DFT results

## Ta2Nb2CN3 [Cmm2]
DFT-PBE results
density of states within about 0.4 eV of the Fermi energy: 0.354 states/eV per atom
energy relative to the composition-weighted average of TaNbN2 and TaNbC2 in their Pmm2 forms: -26.40 meV/atom

## tetragonal WSi2 [I4/mmm], under -1.2% of biaxial strain in the (001) plane
DFT-PBEsol results
density of states within about 0.4 eV of the Fermi energy: 0.134 states/eV per atom

## CuZr2Sb3 [P-4m2]
DFT-PBEsol results
density of states within about 0.4 eV of the Fermi energy: 0.591 states/eV per atom

## NbMoTe4 [P-6m2]
DFT-r2SCAN results
density of states within about 0.4 eV of the Fermi energy: 0.434 states/eV per atom

## pyrolusite (MnO2), neutral vacancy on the manganese sublattice, cell size N_atoms = 24
DFT-PBE results
density of states within about 0.4 eV of the Fermi energy: 0.469 states/eV per atom
spin polarisation near the Fermi level: -15.39 %
total spin magnetic moment of the cell: 3.593 Bohr magnetons
largest atomic spin magnetic moment: 2.279 Bohr magnetons

## Pt3NiSi4 [Pm], neutral nickel self-interstitial, cell size N_atoms = 32
DFT-PBEsol results
density of states within about 0.4 eV of the Fermi energy: 0.268 states/eV per atom

## TiNb2MoN4 [P-3m1]
DFT-PBE results
density of states within about 0.4 eV of the Fermi energy: 0.383 states/eV per atom

## Ni3AgAl4 [Cmmm]
DFT-r2SCAN results
density of states within about 0.4 eV of the Fermi energy: 0.313 states/eV per atom

## MgW [Cmmm], ε_biaxial = -1%, strain plane (010)
DFT-r2SCAN results
density of states within about 0.4 eV of the Fermi energy: 0.528 states/eV per atom

## Ti2CN [Pmmn]
AM05 results
density of states within about 0.4 eV of the Fermi energy: 0.299 states/eV per atom

## Hf5Si3 [P63/mcm], neutral Hf vacancy (15-fold site), 32-atom cell
DFT-PBE results
density of states within about 0.4 eV of the Fermi energy: 0.518 states/eV per atom

## ordered Hf0.75Zr0.25N [Imm2], lead replacing hafnium (site 1 of 2), with 16.7% lead
DFT-PBEsol results
density of states within about 0.4 eV of the Fermi energy: 0.282 states/eV per atom

## ZrTi2N3 [P-3m1]
DFT-r2SCAN results
density of states within about 0.4 eV of the Fermi energy: 0.380 states/eV per atom

## Si5C4Ge [Cm], neutral Si vacancy (next to 3 C), 30-atom cell
DFT-PBE results
density of states within about 0.4 eV of the Fermi energy: 0.085 states/eV per atom

## B2 RuAl [Pm-3m], neutral vacancy on the ruthenium sublattice, cell size N_atoms = 32
AM05 results
density of states within about 0.4 eV of the Fermi energy: 0.716 states/eV per atom

## Mn [Fm-3m], Co substituting for Mn, 1 in 27
DFT-PBEsol results
remark: doubtful
density of states within about 0.4 eV of the Fermi energy: 1.445 states/eV per atom

## NiSi [Pmmn], neutral Si vacancy, 32-atom cell
DFT-PBEsol results
density of states within about 0.4 eV of the Fermi energy: 0.234 states/eV per atom

## Fe4CoPtNi2 [P4/mmm], zinc replacing nickel (next to 8 Fe and 4 Pt), substitution level 1/8
DFT-PBEsol results
density of states within about 0.4 eV of the Fermi energy: 0.904 states/eV per atom
spin polarisation near the Fermi level: -25.43 %
total spin magnetic moment of the cell: 52.47 Bohr magnetons
largest atomic spin magnetic moment: 2.599 Bohr magnetons

## LiHg3 [P63/mmc], neutral Hg vacancy, 24-atom cell
DFT-PBEsol results
remark: doubtful
density of states within about 0.4 eV of the Fermi energy: 0.289 states/eV per atom

## MoSiC2 [P63mc], neutral vacancy on the molybdenum sublattice, cell size N_atoms = 32
DFT-PBEsol results
density of states within about 0.4 eV of the Fermi energy: 0.407 states/eV per atom

## GeSb2Se2Te2 [R-3m]
DFT (LDA) results
density of states within about 0.4 eV of the Fermi energy: 0.318 states/eV per atom

## TaCrMoC3 [P3m1], N substituting for C (next to 3 Cr and 3 Mo), under +1% of biaxial strain in the (0001) plane, 1 in 12
r2SCAN+rVV10 results
density of states within about 0.4 eV of the Fermi energy: 0.322 states/eV per atom
spin polarisation near the Fermi level: 10.86 %
total spin magnetic moment of the cell: 9.468 Bohr magnetons
largest atomic spin magnetic moment: 2.209 Bohr magnetons

## cubic perovskite SrTaO3
DFT-PBEsol results
density of states within about 0.4 eV of the Fermi energy: 0.220 states/eV per atom

## TiVSi4 [P21/m]
DFT-PBEsol results
density of states within about 0.4 eV of the Fermi energy: 0.503 states/eV per atom

## ordered Hf0.4Ti0.6N [R-3m], carbon replacing nitrogen (next to 6 Hf), with 6.67% carbon
optB86b-vdW results
density of states within about 0.4 eV of the Fermi energy: 0.389 states/eV per atom

## Nb5Te4 [I4/m]
DFT-PBE results
density of states within about 0.4 eV of the Fermi energy: 0.606 states/eV per atom

## WZrSeTe3 [P3m1]
rev-vdW-DF2 results
density of states within about 0.4 eV of the Fermi energy: 0.448 states/eV per atom

## ordered TaSi0.5Ge0.5 [Pmm2]
BLYP results
density of states within about 0.4 eV of the Fermi energy: 0.407 states/eV per atom

## ordered Hf0.375Zr0.125Ti0.5Si [Pm]
DFT-r2SCAN results
density of states within about 0.4 eV of the Fermi energy: 0.326 states/eV per atom

## LaIrSi3 [I4mm], neutral vacancy on the iridium sublattice, cell size N_atoms = 45
optB88-vdW results
density of states within about 0.4 eV of the Fermi energy: 0.334 states/eV per atom

## A15 V3Si, zinc replacing silicon, with 25% zinc
DFT-r2SCAN results
remark: doubtful
density of states within about 0.4 eV of the Fermi energy: 1.186 states/eV per atom

## Sc5Si3 [P63/mcm], Ti substituting for Sc (8-fold site), 10% Ti
DFT-r2SCAN results
remark: doubtful: the average over energy may be far from the value at the Fermi level itself, and can even change the other way
density of states within about 0.4 eV of the Fermi energy: 0.672 states/eV per atom